Simulation summary

POFCl2 (space group P21/c, no. 14), at 8 GPa | DFT (LDA) | calculated band gap 5.2 eV
ScPd2InGa2 (space group P-3m1, no. 164) | DFT-HSE06 | calculated band gap 0.0 eV